* InPtMg (I4mm): MACE-MPA-0 (machine-learned potential) (remark: without LO-TO splitting) highest zone-center phonon 269 cm⁻¹
* GaInSc4N2 (P-6m2): SevenNet-l3i5 (machine-learned potential) (remark: without LO-TO splitting) highest zone-center phonon 423 cm⁻¹
* Fe7Mn (I4/mmm): DFT (PBEsol) (remark: without LO-TO splitting) highest zone-center phonon 316 cm⁻¹
* TiCuGe (P63mc): DFT (PBEsol) (remark: without LO-TO splitting) highest zone-center phonon 280 cm⁻¹
* InSbO3 (R3m): DFT (PBEsol) (remark: without LO-TO splitting) highest zone-center phonon 664 cm⁻¹
* Ba4Sr3Ca2 (C2/m): DFT (PBEsol) (remark: without LO-TO splitting) highest zone-center phonon 117 cm⁻¹
* AlAg6 (I4/mmm): PET-MAD-S 1.6 (machine-learned potential) (remark: without LO-TO splitting) highest zone-center phonon 244 cm⁻¹
* Mg3HfTi2N6 (C2/m): PET-OMAD-S+D3(BJ) (machine-learned potential) (remark: without LO-TO splitting) highest zone-center phonon 715 cm⁻¹
* AuMgBa (P-62m): DFT (PBEsol) (remark: without LO-TO splitting) highest zone-center phonon 217 cm⁻¹
* FeIr2Pd (R-3m): SevenNet-l3i5 (machine-learned potential) (remark: without LO-TO splitting) highest zone-center phonon 189 cm⁻¹
* Ba2PtAl2 (R-3m): PET-OMAD-S (machine-learned potential) (remark: without LO-TO splitting) highest zone-center phonon 326 cm⁻¹
* Zr8NO2 (P-3m1): SevenNet-0 (machine-learned potential) (remark: without LO-TO splitting) highest zone-center phonon 466 cm⁻¹
* NiPdCo4 (P3m1): DFT (PBEsol) (remark: without LO-TO splitting) highest zone-center phonon 306 cm⁻¹
* IrRuO4 (Cmmm): SevenNet-l3i5 (machine-learned potential) (remark: without LO-TO splitting) highest zone-center phonon 628 cm⁻¹
* TaMoN (R3m): DFT (PBEsol) (remark: without LO-TO splitting) highest zone-center phonon 630 cm⁻¹
* Sn5Te6 (C2/m): DFT (PBEsol) (remark: without LO-TO splitting) highest zone-center phonon 140 cm⁻¹